Simulation summary

At the HSE06 level, the LiSe₄TiV(010) surface [Cm, #8] (film thickness 3.5 Å) shows an E_vac − E_VBM of 6.43 eV.

According to HSE12s, the CuKSe(112̄0) surface [P6₃/mmc, #194] (film thickness 4.1 Å) has an E_vac − E_VBM of 4.36 eV.